Calculated properties

With band alignment (HSE06, as a correction to r2SCAN+rVV10), we obtain for the (010) surface of RbPaBr6 in R-3m a min(CBO, VBO) with respect to rutile TiO₂ (HSE06) of -0.71 eV, a HSE06 hole injection barrier from rutile TiO₂ of -0.71 eV and a HSE06 conduction band offset at the most stable surface relative to rutile TiO₂ of 0.47 eV.
With r²SCAN, we obtain for Ca2Sb in I4/mmm a net spin moment of 0.0 μ_B/atom.
With r²SCAN, we obtain for IrSc₃ in Pnma a density of 6.35 g/cm3, a decomposition energy ΔEd (compound minus competing phases) of 35 meV/atom, an E_coh per atom of 5.45 eV per atom and a density of states at the Fermi level of 0.58 per eV per atom.
With r2SCAN+rVV10, we obtain for Mg₅Pb₅Ag₈Li₂S₂₀ in I4̄ an atomic volume of 24 A^3/atom.
Calculations on Ni₃Si₂ in R3̄m with r²SCAN yield a density of 6.44 g/cm3, a decomposition energy ΔEd (compound minus competing phases) of 47 meV/atom, an E_coh per atom of 5.12 eV per atom and a density of states at the Fermi level of 0.56 per eV per atom. In the lab, Ni3Si2 (Cmc21) shows a density of 6.72 g/cm³ (X-ray).
Calculations on Ta₃B₂C₂ in P6̄m2 with PBEsol yield a net spin moment of 0.0 μ_B/atom.
Calculations on the (102) surface of Ga4GeSb2Te in I-42m with r2SCAN+rVV10 yield an IP of 4.8 eV.
Calculations on MnLi₁₅O₈ in Pm with HSE06 yield a calculated band gap of 2.6 eV.
Calculations on AlGe₂Se in P3̄m1 with HSE06 yield a calculated band gap of 0.9 eV.
Calculations on NaLiMgSiTe4 in Pc with r2SCAN+rVV10 yield a density of 3.82 g/cm3, a decomposition energy ΔEd (compound minus competing phases) of 37 meV/atom and an E_coh per atom of 3.15 eV per atom.
With r²SCAN, we obtain for CdCaSrF₆ in P6̄ a density of 5.14 g/cm3, a decomposition energy ΔEd (compound minus competing phases) of 52 meV/atom and an E_coh per atom of 4.73 eV per atom.
With a search for surface states (r2SCAN+rVV10), we obtain for AlGaSb₂ in P4̄m2 (remark: may differ on a face or cut of like energy) a calculated energy depth to which empty surface states extend into the bandgap of 0.02 eV, a calculated energy by which filled surface states extend into the bandgap of 0.00 eV and a calculated energy range of the band gap covered by surface states of 0.02 eV.
Calculations on TaAlB4 in P6/mmm with r²SCAN yield a density of 7.87 g/cm3, a decomposition energy ΔEd (compound minus competing phases) of 48 meV/atom and a density of states at the Fermi level of 0.12 per eV per atom.
With r²SCAN, we obtain for Ti₁₆Li₇N₂₄ in Cmmm an atomic volume of 9 A^3/atom.
Calculations on Ir₁₅Os₄Mo₅ in P3̄m1 with r²SCAN yield an enthalpy of formation of -0.3 eV per atom.
Calculations on PbHf₁₂MgGe₄C₆ in P6̄ with r²SCAN yield a density of 11.49 g/cm3, a decomposition energy ΔEd (compound minus competing phases) of 78 meV/atom, an E_coh per atom of 6.73 eV per atom and a density of states at the Fermi level of 0.39 per eV per atom.
With HSE06, we obtain for Nb₃Ga₄Na₃N₁₀ in P3m1 a calculated band gap of 0.0 eV.
With r²SCAN, we obtain for La₃GeSe₂ in Immm a density of 6.07 g/cm3, a decomposition energy ΔEd (compound minus competing phases) of -6 meV/atom, an E_coh per atom of 5.38 eV per atom and a density of states at the Fermi level of 0.34 per eV per atom.
Calculations on Ga₃K₃As₄O₁₂ in I4̄3d with r²SCAN yield an atomic volume of 19 A^3/atom.
Calculations on CeNiCu in Pnma with PBEsol yield an atomic volume of 16 A^3/atom.
With r²SCAN, we obtain for Tl₃Pd₁₂Ta in P4/mmm a density of 13.24 g/cm3, a decomposition energy ΔEd (compound minus competing phases) of 4 meV/atom, an E_coh per atom of 4.29 eV per atom and a density of states at the Fermi level of 0.32 per eV per atom.
Calculations on a P_{S} center in Be₂MgS₃ in Cc with r2SCAN, against HSE06's band edges yield a depth of the donor charge transition level from the CBM of 2.83 eV, a distance of the deepest charge transition level from the closer band edge of 1.79 eV, an acceptor ionization energy of 1.79 eV, a defect capture barrier Eb (classical) of 1.52 eV and an acceptor-related emission peak energy of 1.79 eV.
Calculations on MnFe₂Ge in P2₁/m with r²SCAN yield an atomic volume of 13 A^3/atom.
Calculations on the (10-17) surface of Mg3B2O2 in R-3m with r²SCAN yield a work function of 2.3 eV.
With r²SCAN, we obtain for Ir₂CoTa in P4/mmm a density of 18.40 g/cm3, a decomposition energy ΔEd (compound minus competing phases) of 5 meV/atom, an E_coh per atom of 7.27 eV per atom and a density of states at the Fermi level of 0.47 per eV per atom.
With r²SCAN, we obtain for Ir₅Nb₃ in P4/mmm a net spin moment of 0.0 μ_B/atom.
Calculations on SnPBr in I4₁/a with HSE06 yield a calculated band gap of 1.6 eV.
Calculations on the (112) Al₃Mo surface in Immm with r²SCAN yield a surface formation energy of 1.2 J/m2.
Calculations on CuAl2PN4 in Pmn21 with r2SCAN+rVV10 yield an elastic shear modulus of 118 GPa and a tensile modulus of 299 GPa.
With RPBE, we obtain for the (111̄) V₅S₈ surface in C2/m (remark: relaxed again into space group P-1) a ΔE_O (RPBE) of 0.39 eV, a CO adsorption energy using the revised PBE functional of Hammer, Hansen and Nørskov of -0.44 eV and a RPBE ΔΔE_ads (O − CO) of 0.82 eV.
Calculations on Hf₂Y₁₉N₂₃ in P4/mmm with r²SCAN (remark: the magnetic order is undecided) yield a net spin moment of 0.0 μ_B/atom.
With r²SCAN, we obtain for Sr5Ta4O15 in P-3m1 a net spin moment of 0.0 μ_B/atom.